DFT results

ZrCuSi2 (space group P4/nmm), Hf substituting for Zr, 25% Hf
functional: r2SCAN
a: 3.681 angstrom
cell parameter along the c axis: 9.072 angstrom
mean dopant–neighbour distance over the 12 closest atoms: 2.854 angstrom
ΔV_atom/V_atom: -0.662 %

Ag5CuSn2 (space group Pm), Au on the Ag site (site 2 of 5), under +0.8% of biaxial strain in the (001) plane (on the ordered crystal's own axes), 5% Au
functional: PBEsol
a: 5.074 angstrom
b-axis length: 4.722 angstrom
cell parameter along the c axis: 5.867 angstrom
mean dopant–neighbour distance over the 12 closest atoms: 2.920 angstrom
ΔV_atom/V_atom: -0.047 %

Cu3Ni (space group Pmmm)
functional: PBE
a: 2.545 angstrom
b-axis length: 3.572 angstrom
cell parameter along the c axis: 5.099 angstrom
crystallographic density Dx: 8.934 g cm⁻³
average nearest-neighbor distance: 2.523 angstrom
closest atom–atom distance: 2.511 angstrom

LaS3Y (space group P3m1), Ca on the Y site, 1 in 6
functional: PBE
a: 4.527 angstrom
cell parameter along the c axis: 7.145 angstrom
mean dopant–neighbour distance over the 4 closest atoms: 2.778 angstrom
ΔV_atom/V_atom: 0.789 %